Crystal; Symmetry; System; Functional; Remark; Result
polar orthorhombic HfO2; Pca21; Ti-Al pair (TiHf–AlHf), lowest formation energy configuration for each q; DD-r²SCAN; not checked against measurements; "relaxation volume for q = -1, E_F at the VBM -4.9 Å3; ΔV_rel (q = -1, E_F = E_C) -6.8 Å3; change in formation energy per unit tensile biaxial strain in the (001) plane for charge state -1 with the Fermi level at the valence band maximum 107 meV/%; ∂E_form/∂ε for [100] uniaxial loading with free lateral relaxation, tensile strain positive, charge -1, Fermi energy at the VBM -23 meV/%"
4H-SiC; -; N-C pair (N_i–C_i), lowest formation energy configuration for each q; hybrid DFT (HSE06); not checked against measurements; "relaxation volume for q = -1, E_F at the VBM 19.4 Å3; ΔV_rel (q = -1, E_F = E_C) 19.0 Å3; change in formation energy per unit tensile biaxial strain in the (001) plane for charge state -1 with the Fermi level at the valence band maximum -540 meV/%; strain derivative of the defect formation energy for uniaxial stress along [100] (tensile strain positive), charge state -1, E_F at the VBM, minimum over defect orientations -412 meV/%; strain coefficient of the formation energy (tension positive) for uniaxial loading along [100] with free lateral relaxation, most positive over orientations, charge -1, Fermi level at E_V -86 meV/%"
diamond cubic Si; Fd-3m; Au on Si's site next to interstitial Li, in its lowest form at each charge; DFT (r2SCAN); -; "relaxation volume for q = -1, E_F at the VBM 8.6 Å3; ΔV_rel (q = -1, E_F = E_C) 11.5 Å3; (dE_f/dε_∥)_min over orientations, (001) biaxial strain, tension positive, q = -1, E_F = E_VBM -76 meV/%; (dE_f/dε_∥)_max over orientations, (001) biaxial strain, tension positive, q = -1, E_F = E_VBM -61 meV/%; strain derivative of the defect formation energy for uniaxial stress along [110] (tensile strain positive), charge state -1, E_F at the VBM, minimum over defect orientations -62 meV/%; strain coefficient of the formation energy (tension positive) for uniaxial loading along [110] with free lateral relaxation, most positive over orientations, charge -1, Fermi level at E_V 4 meV/%"
alpha-quartz SiO2; P3221; C on Si's site next to interstitial Na, in its lowest form at each charge; DFT (r2SCAN); not checked against measurements; V_rel (q = 0) 10.2 Å3
alpha-Al2O3; R-3c; Cl on O's site next to N on O's site, in its lowest form at each charge; DFT (r2SCAN); not checked against measurements; "V_rel (q = 0) 14.0 Å3; strain derivative of the formation energy in charge state 0 under tensile biaxial strain in the (001) plane -351 meV/%; rate of change of the formation energy with uniaxial-stress tensile strain along [100], q = 0, lowest value over orientations -139 meV/%; highest slope of formation energy vs. tensile strain among defect orientations, uniaxial stress along [100], charge 0 -107 meV/%"